DFT results

- w-aluminum nitride, C_N-V_Al pair, μ_tot(q = 0) = 0 μB, μ_tot(q = -1) = 1 μB, q = 0 in a metastable atomic configuration: DD-r2SCAN (remark: one charge is never the lowest (negative U); the same atoms are lower as another defect; a lower electronic state was found; such values missed their lab check) lattice relaxation energy in charge state 0, starting from the relaxed structure of charge state -1 0.47 eV, Huang–Rhys factor S for relaxation in charge state 0 from the geometry of charge state -1 7.6, ħΩ (charge 0, 0/-1 configuration coordinate) 47 meV, lattice relaxation energy in charge state -1, starting from the relaxed structure of charge state 0 0.57 eV, Huang–Rhys factor S for relaxation in charge state -1 from the geometry of charge state 0 7.9, ħΩ (charge -1, 0/-1 configuration coordinate) 60 meV
- rock-salt magnesium oxide, N_O center, total spin moment of 1 μB in the +2 charge state and 2 μB in the +1 charge state: r2SCAN meta-GGA (remark: one charge is never the lowest (negative U); a lower electronic state was found; one charge would lose its carrier to a band; such values missed their lab check) lattice relaxation energy in charge state +1, starting from the relaxed structure of charge state +2 5.58 eV
- 4H-silicon carbide, P_C-Hᵢ pair, quasi-cubic (k) C site, total magnetic moment 0 μB for q = +2 and 1 μB for q = +1, metastable configuration for q = +1: HISS (remark: one charge is never the lowest (negative U); it has rearranged away from the named sites; the pair isn't bound at some charges; from an extrapolated curve; such values missed their lab check) lattice relaxation energy in charge state +1, starting from the relaxed structure of charge state +2 0.48 eV, Huang–Rhys factor S for relaxation in charge state +1 from the geometry of charge state +2 8.3
- diamond cubic Si (Fd-3m), Ge on Si's site next to Pt on Si's site, net spin 1 μB at charge +1 and 0 μB at charge 0: HISS (remark: the spin is unsure; the pair isn't bound at some charges; such values missed their lab check) lattice relaxation energy in charge state +1, starting from the relaxed structure of charge state 0 0.18 eV, Huang–Rhys factor S for relaxation in charge state +1 from the geometry of charge state 0 17, ħΩ (charge +1, +1/0 configuration coordinate) 11 meV, lattice relaxation energy in charge state 0, starting from the relaxed structure of charge state +1 0.19 eV, Huang–Rhys factor S for relaxation in charge state 0 from the geometry of charge state +1 12, ħΩ (charge 0, +1/0 configuration coordinate) 16 meV
- wurtzite zinc oxide, Ag_Zn-V_O pair, total spin moment of 0 μB in the +1 charge state and 1 μB in the 0 charge state: r2SCAN meta-GGA (remark: one charge is never the lowest (negative U); such values missed their lab check) lattice relaxation energy in charge state +1, starting from the relaxed structure of charge state 0 0.69 eV, Huang–Rhys factor S for relaxation in charge state +1 from the geometry of charge state 0 45, ħΩ (charge +1, +1/0 configuration coordinate) 11 meV, lattice relaxation energy in charge state 0, starting from the relaxed structure of charge state +1 0.86 eV, Huang–Rhys factor S for relaxation in charge state 0 from the geometry of charge state +1 40, ħΩ (charge 0, +1/0 configuration coordinate) 17 meV
- C (Fd-3m), Cr on C's site, net spin 2 μB at charge 0 and 1 μB at charge -1: HISS (remark: such values missed their lab check) lattice relaxation energy in charge state 0, starting from the relaxed structure of charge state -1 0.03 eV, Huang–Rhys factor S for relaxation in charge state 0 from the geometry of charge state -1 0.33, ħΩ (charge 0, 0/-1 configuration coordinate) 90 meV, lattice relaxation energy in charge state -1, starting from the relaxed structure of charge state 0 0.03 eV, Huang–Rhys factor S for relaxation in charge state -1 from the geometry of charge state 0 0.32, ħΩ (charge -1, 0/-1 configuration coordinate) 90 meV
- monoclinic hafnia, La_Hf-Cuᵢ pair, total spin moment of 1 μB in the +1 charge state and 0 μB in the 0 charge state: DD-r2SCAN (remark: such values missed their lab check) lattice relaxation energy in charge state +1, starting from the relaxed structure of charge state 0 1.87 eV, lattice relaxation energy in charge state 0, starting from the relaxed structure of charge state +1 1.48 eV
- alpha-Al2O3 (R-3c), Mo on Al's site, net spin 1 μB at charge -2 and 0 μB at charge -3: DD-r2SCAN (remark: such values missed their lab check) lattice relaxation energy in charge state -2, starting from the relaxed structure of charge state -3 1.13 eV, Huang–Rhys factor S for relaxation in charge state -2 from the geometry of charge state -3 14, ħΩ (charge -2, -2/-3 configuration coordinate) 72 meV, lattice relaxation energy in charge state -3, starting from the relaxed structure of charge state -2 1.11 eV, Huang–Rhys factor S for relaxation in charge state -3 from the geometry of charge state -2 14, ħΩ (charge -3, -2/-3 configuration coordinate) 70 meV